Calculated properties

crystal; system; theory; remark; net Cu atom uptake per ALD cycle at 100 °C [atoms/nm²]; net Cu atom uptake per ALD cycle at 200 °C [atoms/nm²]
thermal ALD of Cu on Cu(111) from [CuI]3, then HCOOH; doses: 10 Pa for 2 s then 100 Pa for 10 s, with 5 s purges; a mean-field microkinetic model on optB88-vdW//rev-vdW-DF2 (worse than guessing on published processes); "this model missed its lab check; growth may be false or begin too cold, as the functionals may put it too far downhill; no growth of Cu"; 0.00; 0.00